DFT results

Ruddlesden-Popper SrLa<sub>2</sub>Al<sub>2</sub>O<sub>7</sub> | r²SCAN | magnetic moment: 0.00 μ_B/atom
lanthanum tin fluoride (La<sub>2</sub>SnF<sub>8</sub>) (R-3m) | r²SCAN | compression modulus: 107 GPa